First-principles data

We ran DD-r²SCAN on O_{i}–H_{i} in monoclinic HfO2 (N↑ − N↓ equivalent to 1 μB at q = 0 and 0 μB at q = -1) (remark: one charge is never the lowest (negative U); such values missed their lab check) and found that its emission FWHM at 0 K for electron capture in charge state 0 is 0.64 eV.
When Ca_{Ga}–Be_{Ga} in alpha-GaN (N↑ − N↓ equivalent to 1 μB at q = -1 and 0 μB at q = -2) is calculated with DFT-r2SCAN (remark: the pair isn't bound at some charges; such values missed their lab check), the emission FWHM at 0 K for electron capture in charge state -1 is 0.41 eV and the luminescence band width at 0 K for capture of a hole by the defect with charge -2 is 0.32 eV.
When Se_{Si}–Bi_{Si} in Si-I (N↑ − N↓ equivalent to 0 μB at q = +1 and 1 μB at q = 0) is calculated with DD-r²SCAN (remark: it has rearranged away from the named sites; such values missed their lab check), the emission FWHM at 0 K for electron capture in charge state +1 is 0.07 eV and the luminescence band width at 0 K for capture of a hole by the defect with charge 0 is 0.08 eV.